Simulation summary

IrCo3GeSi3 in No. 146
functional: SevenNet-0 (machine-learned potential)
elastic constant C44: 63.02 GPa
Poisson's ratio (Hill average): 0.351
longitudinal speed of sound in a polycrystal: 5.387 km/s
transverse speed of sound in a polycrystal: 2.580 km/s
elastic Debye temperature: 377.1 K

TaW3S6Te2 in No. 156, uniaxial strain ε = -0.75% along [1-100]
functional: PBE+D3(BJ)
volume: 19.0 Å³/atom

Li3Sb in Fm-3m, on the lattice of Li3Bi
functional: PET-OMat-S (machine-learned potential)
shear modulus (Hill average): 18.34 GPa
Young's modulus (Hill average): 43.49 GPa
elastic constant C11: 31.53 GPa
elastic constant C12: 18.82 GPa
elastic constant C44: 35.97 GPa

ordered Hf0.5Ti0.5Ge in No. 51, (001)-plane biaxial strain: +1%
functional: PBEsol
density of states within about 0.2 eV of the Fermi level: 0.503 states/eV per atom
energy relative to the unstrained cell: 2.138 meV/atom
mean in-plane stress, positive in tension: 2.123 GPa